Computed values

Compound; Space group; Functional; Result
SrCaAsBr; R3m, rhombohedral; r2SCAN+rVV10; "effective mass of holes in the a–b plane 1.8 m_0; hole effective mass along the c axis 3.3 m_0"
Sc₆GeAs₂S₃; C2/m, monoclinic; DFT-r2SCAN; "avg. Bader charge (Sc) 1.66 e; avg. Bader charge (Ge) -1.85 e; avg. Bader charge (As) -1.75 e; avg. Bader charge (S) -1.52 e"